Simulation summary

We ran r2SCAN-D4//ωB97X-D3(BJ) on gaseous Zr(SH)2 (name: bis(sulfanyl)zirconium) (remark: not checked against measurements) and found that its E(neutral) − E(anion) at the anion's equilibrium geometry is 1.37 eV.
When gaseous CHCl (name: chloromethylene) is calculated with r2SCAN-D4//ωB97X-D3(BJ) (remark: not checked against measurements), the E(neutral) − E(anion) at the anion's equilibrium geometry is 1.76 eV.
We ran PBE0-D3(BJ)//ωB97X-D3(BJ) on gaseous WCl(NH2) (name: amidochlorotungsten) (remark: not checked against measurements) and found that its E(neutral) − E(anion) at the anion's equilibrium geometry is 1.11 eV.
When gaseous TaMe4 (name: tetramethyltantalum) is calculated with B2GP-PLYP-D3(BJ)//ωB97X-D3(BJ) (remark: not checked against measurements), the E(neutral) − E(anion) at the anion's equilibrium geometry is 0.39 eV.
We ran ωB97M-V//ωB97X-D3(BJ) on gaseous MoCpH (name: (cyclopentadienyl)hydridomolybdenum) (remark: not checked against measurements) and found that its E(neutral) − E(anion) at the anion's equilibrium geometry is 1.05 eV.
When gaseous Mo(CO)(PH3) (name: carbonyl(phosphine)molybdenum) is calculated with PBE0-D3(BJ)//ωB97X-D3(BJ) (remark: not checked against measurements), the VDE of the rearranged anion is 2.00 eV.
We ran ωB97M-V//ωB97X-D3(BJ) on gaseous Os(OH)4 (name: tetrahydroxoosmium) (remark: not checked against measurements) and found that its E(neutral) − E(anion) at the anion's equilibrium geometry is 2.90 eV.
We ran ωB97M-V//ωB97X-D3(BJ) on gaseous NFBr (name: bromofluoronitrogen) (remark: not checked against measurements; spin-contaminated) and found that its vertical detachment energy of the anion (weakly bound fragments) is 3.24 eV.
We ran B2GP-PLYP-D3(BJ)//ωB97X-D3(BJ) on gaseous Mo(NtBu)2 (name: bis(tert-butylimido)molybdenum) (remark: not checked against measurements; spin-contaminated; an electronic state is unsure) and found that its E(neutral) − E(anion) at the anion's equilibrium geometry is 2.30 eV.
We ran B2GP-PLYP-D3(BJ)//ωB97X-D3(BJ) on gaseous CrO2F (name: fluorodioxochromium) (remark: not checked against measurements) and found that its E(neutral) − E(anion) at the anion's equilibrium geometry is 2.60 eV.
We ran r2SCAN-D4//ωB97X-D3(BJ) on gaseous W(OMe) (name: methoxotungsten) (remark: not checked against measurements) and found that its E(neutral) − E(anion) at the anion's equilibrium geometry is 0.83 eV.
We ran ωB97M-V//ωB97X-D3(BJ) on gaseous HfCl(OMe) (name: chloro(methoxo)hafnium) (remark: not checked against measurements) and found that its E(neutral) − E(anion) at the anion's equilibrium geometry is 0.80 eV.